DFT results

rev-vdW-DF2 predicts that sulfur replacing one host atom in the outermost plane of the titanium (0001) surface (remark: magnetic, but relaxed without spin) has a S height above the topmost atoms of the clean surface of 0.03 Å, an off-site displacement of S of 0.04 Å, a S–Ti NN distance of 2.71 Å, a Bader net atomic charge Q(S) of -1.39 e and a maximum relaxation distance of any host atom of 0.08 Å.